{"compound": "TiAgSn", "space_group": "F-43m", "method": "LDA", "remark": "not the ground state", "calculated bandgap energy [eV]": 0.00}
{"compound": "AuNa3Se2", "space_group": "R-3c, rhombohedral", "system": "on the lattice of Na3AuS2", "method": "PBEsol", "static relative permittivity": 7.8}
{"compound": "AgCu2PSe4", "space_group": "I-42m", "method": "PBEsol", "minimum optical phonon frequency ω_min at the Γ point (imaginary modes negative) [1/cm]": 17.15, "average lattice thermal conductivity at 300 K [W/(m·K)]": 0.845, "κ_lat ⊥ c at 300 K [W/(m·K)]": 0.901, "c-axis component of the lattice thermal conductivity tensor at 300 K [W/(m·K)]": 0.735, "isotropic average of the lattice thermal conductivity tensor at 300 K in the absence of isotopic disorder [W/(m·K)]": 0.848}
{"compound": "L12 FePt3", "method": "SevenNet-0 (machine-learned potential)", "remark": "not the ground state; without LO-TO splitting", "maximum zone-center phonon frequency (no LO-TO splitting) [1/cm]": 138}
{"compound": "Cd4PbS3Se2", "space_group": "C2/m, monoclinic", "method": "PET-OMat-S (machine-learned potential)", "Voigt–Reuss–Hill shear modulus [GPa]": 27.22, "VRH Young's modulus [GPa]": 70.43, "Voigt-Reuss-Hill Poisson ratio ν_VRH": 0.294, "longitudinal sound speed in the polycrystalline material [km s⁻¹]": 3.785, "v_t (polycrystal) [km s⁻¹]": 2.045, "Debye temperature Θ_D from the average sound velocity [K]": 238.1}
{"compound": "CsNbS2", "space_group": "P-6m2, hexagonal", "method": "r2SCAN", "remark": "without LO-TO splitting", "maximum zone-center phonon frequency (no LO-TO splitting) [1/cm]": 389}
{"compound": "TiWSi4", "space_group": "F222", "method": "PET-OMat-S (machine-learned potential)", "ΔE_f [eV atom⁻¹]": -0.45}
{"compound": "BiCuLa2S5", "space_group": "Ima2, orthorhombic", "method": "r2SCAN+D4", "effective mass of electrons [mₑ]": 0.62}
{"compound": "LuN2Ta", "space_group": "P63/mmc, hexagonal", "method": "SevenNet-0 (machine-learned potential)", "minimum optical phonon frequency ω_min at the Γ point (imaginary modes negative) [1/cm]": 80.42}
{"compound": "CuNiSb2", "space_group": "P-3m1, trigonal", "method": "LDA", "DOS within ~0.2 eV of E_F [states/eV per atom]": 0.385, "average band velocity magnitude at E_F [10⁵ m/s]": 7.302}
{"compound": "Hg2SSe3Zn2", "space_group": "R3m, rhombohedral", "method": "r2SCAN+rVV10", "ΔE_f [eV atom⁻¹]": -0.51}
{"compound": "C6Si5Sn", "space_group": "Pmm2, orthorhombic", "method": "HISS", "calculated bandgap energy [eV]": 2.10}
{"compound": "RuSbTa", "space_group": "F-43m, cubic", "system": "+3.6% uniaxial strain along [001], other dimensions held", "method": "r2SCAN", "calculated lowest direct bandgap [eV]": 2.015}
{"compound": "BrClPb", "space_group": "P4/nmm, tetragonal", "method": "PBEsol", "minimum optical phonon frequency ω_min at the Γ point (imaginary modes negative) [1/cm]": 28.12}
{"compound": "Au4Ti", "space_group": "I4/mmm, tetragonal", "method": "PET-OMAD-S (machine-learned potential)", "bulk modulus B_0 [GPa]": 154}
{"compound": "TaRh2", "space_group": "Cmmm", "system": "+1.6% biaxial strain in the (001) plane", "method": "r2SCAN", "lattice parameter a [Å]": 3.974, "cell length b [Å]": 12.19, "cell length c [Å]": 3.747, "volumetric mass density [g/cm^3]": 14.16, "avg. NN distance r_NN [Å]": 2.692, "smallest first-neighbour distance of tantalum [Å]": 2.649}
{"compound": "Nb5Ti", "space_group": "Cmmm, orthorhombic", "system": "at 10 GPa", "method": "SevenNet-l3i5 (machine-learned potential)", "remark": "without LO-TO splitting", "maximum zone-center phonon frequency (no LO-TO splitting) [1/cm]": 217}
{"compound": "KZnSb", "space_group": "P63/mmc", "method": "SevenNet-0+D3(BJ) (machine-learned potential)", "ΔE_f [eV atom⁻¹]": -0.39}
{"compound": "AsCuIn2Se2", "space_group": "I-4m2, tetragonal", "system": "-1.5% biaxial strain in the (001) plane", "method": "PBEsol+SOC", "strain-induced change in total energy [meV per atom]": 2.472, "⟨σ_∥⟩ (tension positive) [GPa]": -1.053}
{"compound": "Cd2MgTe6Zn3", "space_group": "P1, triclinic", "method": "PBEsol+U", "effective mass of electrons [mₑ]": 0.09}
{"compound": "In6O12W", "space_group": "R-3, rhombohedral", "system": "-1.2% uniaxial strain along [0001]", "method": "r2SCAN", "strain-induced change in total energy [meV per atom]": 1.183, "σ_uniaxial (tensile > 0) [GPa]": -2.587}
{"compound": "Sr2P2O2S3", "space_group": "C2/m", "method": "r2SCAN+rVV10", "ΔE_f [eV atom⁻¹]": -1.70}
{"compound": "GeO8SiZr2", "space_group": "I-4m2, tetragonal", "method": "rigid-ion Morse (force field)", "E_mix (ref. ZrSiO4 and ZrGeO4, both I41/amd) [meV per atom]": 5.702}
{"compound": "ordered Sr0.5Ca0.5Br", "space_group": "R-3m, rhombohedral", "method": "r2SCAN", "V/N [Å³ per atom]": 40.6}